RPBE predicts that a sheet of MnFeBr4 (+2% uniaxial strain in its plane, at right angles to a shortest lattice vector) has a WF of 4.86 eV.